First-principles data

LiYF4 (lithium yttrium tetrafluoride) (I4_1/a) was studied in HSE06, where its lattice constant a equals 5.176 Å, its lattice constant c equals 10.74 Å, its density equals 3.965 g/cm³, its mean distance to the nearest neighbour equals 1.957 Å and its shortest distance between two atoms equals 1.900 Å. When it is measured, a = 5.175, c = 10.74 Å (scheelite type) and the density is 3.99 g/cm³ (tetragonal, single crystal, undoped).
Within PBEsol, Pb(Si) in BaAu3Si (P2_1/m) (site fraction 1/6) is found to have a lattice constant a of 4.627 Å, a lattice constant b of 9.163 Å, a lattice constant c of 5.330 Å, a mean distance from the doped site to its 6 nearest neighbours of 2.786 Å and a change in volume per atom of 2.926 %.
InGa2Al4N7 (R3m) was studied in r2SCAN, where its lattice constant a equals 3.173 Å and its lattice constant c equals 54.84 Å.
S(Se) in NiCo2Se4 (I4_1/amd) (site fraction 1/16) was studied in r2SCAN, where its lattice constant a equals 6.924 Å, its lattice constant c equals 9.794 Å, its mean distance from the doped site to its 4 nearest neighbours equals 2.247 Å and its change in volume per atom equals -0.987 %.
Fe substituting for Pb (site 2 of 2) in Pb3O4 (Pbam) (1 in 12) was studied in HSE06, where its lattice constant a equals 7.492 Å, its lattice constant b equals 9.844 Å, its lattice constant c equals 3.422 Å, its mean distance from the doped site to its 6 nearest neighbours equals 2.511 Å and its change in volume per atom equals 3.227 %.
V3W5 (P4/mmm) was studied in r2SCAN, where its lattice constant a equals 3.096 Å and its lattice constant c equals 12.35 Å.
ScNbAs (Fmmm) was studied in r2SCAN, where its lattice constant a equals 5.501 Å, its lattice constant b equals 5.502 Å, its lattice constant c equals 14.62 Å, its density equals 6.389 g/cm³, its mean distance to the nearest neighbour equals 2.762 Å and its mean distance from As to its 9 nearest neighbours equals 2.794 Å.
Within r2SCAN, Ge(Sb) (next to 2 B and 2 Ga) in Ga4BAs3Sb2 (Cm) (site fraction 1/10) is found to have a lattice constant a of 13.30 Å, a lattice constant b of 3.955 Å, a lattice constant c of 9.828 Å, a mean distance from the doped site to its 4 nearest neighbours of 2.328 Å and a change in volume per atom of -1.103 %.
Sc5Co4Ni (P4/mmm) was studied in r2SCAN, where its lattice constant a equals 3.143 Å and its lattice constant c equals 15.68 Å.
IrPt5Pd4Si5 (C2) (close pair) was studied in r2SCAN, where its lattice constant a equals 5.750 Å, its lattice constant b equals 28.18 Å, its lattice constant c equals 5.653 Å and its shortest distance between the two Ir atoms equals 2.875 Å.
Within r2SCAN, Fe3Si (Fm-3m) is found to have a lattice constant a of 5.624 Å. Experiment gives it a = 5.651 Å (BiF3 type).
Pt(Ni) in ZrNi4Cu (F-43m) (site fraction 1/16) was studied in r2SCAN, where its lattice constant a equals 6.715 Å, its mean distance from the doped site to its 6 nearest neighbours equals 2.452 Å and its change in volume per atom equals 2.285 %.